First-principles data

the aqueous equilibrium [WO(OH)3(H2O)2] + C6H8O7 ⇌ [WO(C6H6O7)(OH)(H2O)] + 3 H2O, ligand, in any protonation state: citrate / PBE0-D3(BJ)/SMD//B3LYP-D4 with 12 explicit outer waters (remark: not checked against measurements, and ωB97M-V/SMD's mean absolute error on binding constants is 2.5 log units) / log_10 K (25 °C) 6.1
the aqueous equilibrium [Sn(HSO4)(H2O)4]⁺ ⇌ [Sn(SO4)(H2O)3] + H2O + H⁺, ligand, in any protonation state: sulfate / r2SCAN-D4/SMD//B3LYP-D4 with 12 explicit outer waters (remark: the same calculation in ωB97M-V/SMD missed its lab check; the method's mean absolute error on like measurements is 2.6 log units) / dissociation constant (pKa, 25 °C) -2.8
gas-phase activation of CH4 by Rh(Me-amd)(CO)2 to give the oxidative addition product RhH(Me-amd)(CH3)(CO)2, Me-amd: N,N'-dimethylacetamidinate / ωB97X-D3(BJ) / Hirshfeld charge at the Rh center of the product 0.36 e
amorphous In-Ga-Zn-O (In:Ga:Zn = 2:1:3), O atom (bonded to 1 Ga and 3 Zn; 3.13 Å from the defect) at an O vacancy (charge 0; the missing O was bonded to 1 In and 2 Zn; nearest metals Zn at 1.2 Å, In at 1.8 Å, Zn at 2.5 Å, Zn at 3.3 Å and Zn at 3.3 Å) / LAK on r2SCAN geometries (remark: such values missed their lab check; a learned potential made the glass) / electric quadrupole coupling constant C_Q of the O-17 nucleus -2.31 MHz
pristine Cu(111), C atom (in a molecule with no bond to the surface; bonded to H, N and C; one of 2 alike) of intact adsorbed pyrrole, adsorbed at an areal density of 1.14/nm² / r2SCAN+rVV10 / interatomic distance between bonded C and H atoms 1.08 Å / interatomic distance between bonded C and N atoms 1.37 Å / bonded C–C distance 1.38 Å / vertical distance above the highest heavy atom of the adsorbate-free surface 2.7 Å
single Co adatom on a pseudomorphic Co bilayer on the Rh(111) surface / transition-state theory on RPBE with PBEsol's prefactor (remark: not checked against measurements; it's partly embedded in the top layer; the added element's arrangement is assumed; only a scale, as the barrier is under 3 kT) / Γ_hop per path in the easiest direction at 250 °C 4.1e+11 s⁻¹ / Γ_hop per path in the easiest direction at 400 °C 7.7e+11 s⁻¹
amorphous In-Ga-Zn-O (In:Ga:Zn = 1:4:1), O atom (bonded to 3 Ga at 1.84 to 1.98 Å), non-defective cell, melt-quench realization 6 / DFT (r2SCAN) (remark: such values missed their lab check; a learned potential made the glass; the sign means little, as η is near 1) / electric quadrupole coupling constant C_Q of the O-17 nucleus 3.82 MHz / electric-field-gradient (EFG) asymmetry η 1
α-cristobalite SiO2(101) surface with 4.9 single silanol groups per nm², band of the antisymmetric Si-O stretch of O bonded to two Si (one mode per cell) at the reacting site before the step O-SiMe3* + Al2Me6 → O-Al2Me5* + SiMe4 (earlier: SiMe3(NMe2) binds at O-H and loses NMe2 as HNMe2), slab model with a cell area of 1.6 nm² / rev-vdW-DF2 / average bond length for the stretching mode 1.640 Å
H-terminated Si(100)-(2×1) (initially one H per dimer atom) with 6.8 H atoms per nm² replaced by Br, recoil ejection of SiBr from the surface, whole SiBr group kicked along the outward surface normal, 3 Si–Si bonds to the surface, group's Si atom 2.10 Å below the topmost atom, 1.18 nm² cell, 0 K / r2SCAN molecular dynamics (remark: this method missed its lab check on differences between elements' cohesive energies; a weaker kick already tears the group apart; the threshold for a recoil of one of its atoms alone could be quite different) / Eth for recoil ejection 16.0 eV / recoil threshold in units of the frozen-atom removal energy 2.60
clean TiN(100) surface, ordered monolayer of the thiol C7H8S (R-SH → RS* + ½ H2, R = benzyl), areal density 3.74 nm⁻², 1-molecule supercell / BEEF-vdW on rev-vdW-DF2 geometries (remark: this kind of calculation missed its lab check; such changes were mostly too negative) / work function shift relative to the uncoated surface 1.03 eV
amorphous In-Ga oxide (In:Ga = 1:5), O atom (bonded to 1 In and 2 Ga; to 3 Ga without the defect; 2.58 Å from the defect) at an O vacancy (charge +2; the missing O was bonded to 1 In and 2 Ga; nearest metals Ga at 2.1 Å, Ga at 2.4 Å, In at 2.5 Å, Ga at 3.6 Å and Ga at 3.6 Å) / DFT (r2SCAN) (remark: not checked against measurements; a learned potential made the glass; includes a lasting rearrangement of the glass; without the cell's charged background, about 0.2 eV higher per unit of positive charge; with the core hole its sign may differ) / O 1s BE shift (initial state only) vs. mean O BE of the defect-free film 0.36 eV / initial-state contribution to the O 1s binding energy shift, referenced to the same atom with no defect present 0.15 eV
Mo [Im-3m], ordered alloy with Ti on 1 of 16 Mo sites, neutral Mo15Ti cell of symmetry Pm-3m, in tension along [100], other stresses relaxed / DFT (PBEsol) (remark: not checked against measurements; earlier instabilities weren't tested) / ideal tensile strength (first maximum of the true stress) 30.3 GPa / nominal tensile strain at the stress maximum 13.8 %
gaseous GaMe3(py), name: trimethyl(pyridine)gallium / ωB97M-V//ωB97X-D3(BJ) / C(2p) character of the attached electron's orbital at the anion's equilibrium geometry 72 % / N(2p) character of the attached electron's orbital at the anion's equilibrium geometry 25 % / rms radius of the added electron's orbital at the anion equilibrium geometry 2.0 Å
Al3GaP4 [P-43m, #215], vanadium at the Al position, atomically ordered alloy / DD-RSH-CAM (remark: this method missed its lab check on levels) / ZPL energy for hole capture by the -1 charge state 1.93 eV / Franck-Condon shift dFC for capture of a hole by a center of charge -1 0.23 eV / average vibrational quantum for hole capture by a center of charge -1 39 meV / lower bound on the Huang–Rhys factor S for hole capture in charge state -1 5.9 / classical barrier for nonradiative hole capture in charge state -1 3.14 eV / photoluminescence peak energy for radiative recombination of a valence-band hole with the defect in charge state -1 1.70 eV
interstitially incorporated Y in amorphous Mo2C, atom relaxed after insertion at the largest voids, unweighted mean over sites / DFT (r2SCAN) (remark: not checked against measurements; a learned potential made the glass) / heat of solution relative to bulk Y 0.83 eV
pristine Ir(111), ordered monolayer of the carboxylic acid C12H24O3 (R-COOH → RCOO* + ½ H2, R = 11-hydroxyundecyl), areal density 5.24 nm⁻², 1-molecule supercell / rev-vdW-DF2 (remark: this kind of calculation missed its lab check; such tilts were far too large) / θ_tilt of the chains (vs surface normal) 29 deg